First-principles data

rutile TiO2 (space group P42/mnm); DFT (PBEsol); orientation-averaged shear modulus G: 112 GPa; aggregate Young's modulus: 288 GPa; isotropic transverse contraction ratio: 0.289; elastic stiffness coefficient c11: 278 GPa; elastic stiffness coefficient c12: 195 GPa; elastic stiffness coefficient c13: 162 GPa [lab value: shear modulus 111.5 GPa (rutile, polycrystal, 298 K), Young's modulus 293 GPa (rutile), Poisson's ratio 0.28 (296 K, purity 99.6%, sample density 4.01 g/cm3), C11 284.2 GPa (rutile, single crystal, 100 K), C12 176 GPa (rutile, single crystal, 293 K), C13 149 GPa (rutile, single crystal, 293 K)]